Q: What does optPBE-vdW give for orthorhombic Fe₃Ga₂SiGe₃ (Cmcm, No. 63) (remark: doubtful: it includes the strain energy of another functional's geometry)?
A: The Fe₃Ga₂Si₄–Fe₃Ga₂Ge₄ mixing energy (Cmcm endmembers as reference) is 10.89 meV atom⁻¹.